DFT results

Task: estimate the transition-state theory on rev-vdW-DF2//r²SCAN+rVV10 (no better than guessing on published processes) result for the initial uptake of MoCl5 after the inhibitor 1,3-dimethylimidazol-2-ylidene (100 Pa; a full layer wherever it stays) on adsorbate-free W(110) against non-crystalline Si3N4 with 4.3 NH2 and 4.3 NH per square nanometre (10 Pa precursor partial pressure) (remark: this method missed its lab check on sticking probabilities; first steps on ideal surfaces, not a film's selectivity; one patch of a glass that a learned potential made; the slab has a lower form; this approach missed its lab check on selectivity; uptake on Si3N4 may be too high; uptake on W(110) may be too high).
Answer: log10 of the ratio of the uptake rate on W(110) to that on Si3N4 at 250 °C 0.0 and log10 of the ratio of the uptake rate on W(110) to that on Si3N4 at 400 °C 0.5